At the mTASK level, Ga3InP3Sb in Amm2 shows a mean electron mass of 0.17 m_e.

At the MACE-MPA-0+D3(BJ) (machine-learned potential) level, Rb2NaTa3O9 in P-3m1 shows an energy of formation of -2.80 eV/atom.

According to r²SCAN, HfNH in F-43m has a shear modulus (Hill average) of 116.3 GPa, a Young's modulus (Hill average) of 296.8 GPa, an elastic constant C11 of 411.4 GPa, an elastic constant C12 of 126.0 GPa and an elastic constant C44 of 101.4 GPa.

At the PBEsol level, Ca2PBr in R-3m shows a lowest optical phonon at the zone centre (negative if imaginary) of 77.02 cm⁻¹, a mean electronic relative permittivity of 5.904, a mean linear thermal expansion coefficient at 300 K of 20.31 10⁻⁶/K, a thermal expansion coefficient across the c axis at 300 K of 16.95 10⁻⁶/K, a thermal expansion coefficient along the c axis at 300 K of 27.03 10⁻⁶/K and a mean Grüneisen parameter at 300 K of 1.543.

According to SG4, SrPdP (strontium palladium phosphide) in I41md has a volume of 21.0 Å³/atom.

According to r2SCAN+D3(BJ), Bi2OS2 in C2/m (remark: without LO-TO splitting) has a top optical phonon of 579 cm-1.

According to G0W0+BSE, SrBi2TiO6 (strontium bismuth titanium oxide) in R3 (P = 4 GPa) has a binding energy of the lowest direct exciton of 0.455 eV, an energy of the lowest bright exciton of 3.764 eV and a refractive index at 589 nm with excitons of 2.667.

At the optB88-vdW level, ZrAgAl2 in P4/mmm shows a density of states within about 0.2 eV of the Fermi level of 0.392 states/eV per atom and a mean Fermi velocity of 5.650 10⁵ m/s.

According to HSE06, intermetallic ScNbGa in P4/nmm has a bulk modulus of 109 GPa.

According to r2SCAN+D3(BJ), Zr6Zn4InSn in I4/mmm has an energy of formation of -0.36 eV/atom.

At the r²SCAN level, intermetallic RhPt5 in C2/m shows a lowest optical phonon at the zone centre (negative if imaginary) of 83.34 cm⁻¹.

According to LDA, intermetallic NbNi2 in P6/mmm has a volume of 12.4 Å³/atom.

According to MACE-MPA-0 (machine-learned potential), intermetallic Ir2PdGa3 in P4/mmm (shear strain of +1.5% between the [100] and [001] directions) has a lowest optical phonon at the zone centre (negative if imaginary) of 38.99 cm⁻¹.

According to SevenNet-0+D3(BJ) (machine-learned potential), ordered Sr0.5Ca0.5I2 in P2/m (+2% (100) biaxial strain) (remark: without LO-TO splitting) has a top optical phonon of 167 cm-1.

At the r²SCAN level, GeSiO4 in Cmmm (at 4 GPa) shows a lattice constant a of 6.015 Å, a lattice constant b of 6.077 Å, a lattice constant c of 2.768 Å, a density of 5.407 g/cm³, a mean distance to the nearest neighbour of 1.795 Å and a shortest distance from Ge to its first shell of neighbours of 1.849 Å.

According to HSE06, YTiNO2 in I212121 has a volume of 11.4 Å³/atom.

According to PET-OMAD-S (machine-learned potential), TiTa2B4 (titanium tantalum boride) in Immm has a lowest optical phonon at the zone centre (negative if imaginary) of 146.1 cm⁻¹.

According to PBEsol, SnSi5C6 in P3m1 has a transverse speed of sound in a polycrystal of 6.174 km/s and an elastic Debye temperature of 906.1 K.

According to PBEsol, RaMg2SeS2 in Immm has a mean electron mass of 0.40 m_e.

According to r²SCAN, hcp elemental cadmium (-2.25% uniaxial deformation along [11-20], cell otherwise fixed) has a phonon-limited resistivity at 300 K of 11.3 μΩ cm. Experimentally, unstrained Cd (hcp, P63/mmc) has a resistivity of 6.83 μΩ cm (293 K).

At the PBEsol level, Rb2PdH6 in Fm-3m shows a mean electron mass of 0.71 m_e.

At the HSE06 level, CaRuIrAs2 (calcium ruthenium iridium arsenide) in I-4m2 shows an energy of formation of -0.76 eV/atom.

At the PBEsol level, intermetallic TaTiWMo in F-43m shows a volume of 16.0 Å³/atom.

According to optB86b-vdW, Lu3InS (lutetium indium sulfide) in Pm-3m (lattice parameters set to Sc3InS values) has a density of states within about 0.2 eV of the Fermi level of 0.374 states/eV per atom.